DFT results

orthorhombic NbHfO4 (Cmmm) by MACE-MPA-0 (machine-learned potential) -> Debye temperature derived from elastic moduli 455.7 K
GeSi9 (Cm) by PET-OMat-S (machine-learned potential) -> Debye temperature derived from elastic moduli 569.0 K
TiTaAl2 (C2/m) by DFT-LDA -> Debye temperature derived from elastic moduli 414.9 K
hexagonal Al2Th (P6/mmm) by LDA+SOC -> Debye temperature derived from elastic moduli 351.6 K
In3Ga3PAs5 (Pmm2) by PET-OMat-S (machine-learned potential) -> Debye temperature derived from elastic moduli 272.3 K
B1 indium mononitride by DFT (PBE) -> Debye temperature derived from elastic moduli 479.1 K; vs lab value: InN (P63mc): Debye temperature = 660 K (298 K)
bcc elemental iron by DFT (PBEsol) -> Debye temperature derived from elastic moduli 515.2 K; vs lab value: Debye temperature = 464 K (300 K, from elastic constants)
orthorhombic BiCuPCl (Pmn2_1) by PW91 -> Debye temperature derived from elastic moduli 156.3 K